With anisotropic Eliashberg theory in r2SCAN, we obtain for ZrTi2Co in Cmcm an anisotropic Eliashberg Tc (r2SCAN) of 11.0 K.
With anisotropic Eliashberg theory in r2SCAN, we obtain for Mn2MoSi in Fm-3m, #225 an anisotropic Eliashberg Tc (r2SCAN) of 0.0 K.
With anisotropic Eliashberg theory in r2SCAN, we obtain for MoRh8 in P-6m2 an anisotropic Eliashberg Tc (r2SCAN) of 1.0 K.